tetragonal Bi2OS2(001)/rhombohedral CaGa2As2(10-14) junction / r2SCAN+rVV10 / work of separation 0.707 J/m² / shortest distance across 2.57 Å / interface dipole 0.684 eV